DFT results

1. InAl5Sb6 (P31m, No. 157), (10-10) biaxial strain, ε = -2.4%: GLLB-SC hole mass (harmonic mean over directions) 0.240 m_e